Simulation summary

[DFT (LDA)] W₃VS₈ (space group P6̄m2, hexagonal), -0.75% biaxial strain in the (0001) plane: density of states within about 0.4 eV of the Fermi level = 0.206 states/eV per atom
[DFT-PBE] NbMo3 (space group P-1): density of states within about 0.4 eV of the Fermi level = 0.529 states/eV per atom
[DFT-PBE] ZrMoIr₂Si₂ (space group Pmc2₁, orthorhombic), at 4 GPa: density of states within about 0.4 eV of the Fermi level = 0.496 states/eV per atom
[AM05] Co₅Pd (space group Amm2, orthorhombic): density of states within about 0.4 eV of the Fermi level = 0.961 states/eV per atom, spin polarisation near the Fermi level = -57.78 %, largest spin moment on one atom = 1.711 μB
[DFT-PBEsol] ordered W₀.₂₅Mo₀.₇₅N (space group P6₃mc, hexagonal), -2% biaxial strain in the (0001) plane: density of states within about 0.4 eV of the Fermi level = 0.420 states/eV per atom, energy relative to the unstrained cell = 16.95 meV/atom, mean in-plane stress, positive in tension = -14.61 GPa
[r2SCAN+rVV10] Sb2Pb2O7 (space group Fd-3m): density of states within about 0.4 eV of the Fermi level = 0.201 states/eV per atom
[r2SCAN+rVV10] FeCoSn2 (space group P6/mmm), +3.6% biaxial strain in the (0001) plane: density of states within about 0.4 eV of the Fermi level = 0.692 states/eV per atom, spin polarisation near the Fermi level = -32.28 %, largest spin moment on one atom = 2.724 μB
[vdW-DF-C09] LiC12 (space group P6/mmm): density of states within about 0.4 eV of the Fermi level = 0.127 states/eV per atom
[revTPSS] kagome FeGe, no spin (remark: doubtful): density of states within about 0.4 eV of the Fermi level = 1.562 states/eV per atom
[DFT-r2SCAN] ZrTiNb4N6 (space group C2), at 9 GPa: density of states within about 0.4 eV of the Fermi level = 0.349 states/eV per atom
[DFT-PBE] Nb3Te4 (space group P63/m), -3% uniaxial strain along [1-100]: density of states within about 0.4 eV of the Fermi level = 0.453 states/eV per atom, energy relative to the unstrained cell = 4.893 meV/atom, uniaxial stress, positive in tension = -1.939 GPa
[WC] KBa₂Ta₃O₉ (space group P3̄m1, trigonal): density of states within about 0.4 eV of the Fermi level = 0.187 states/eV per atom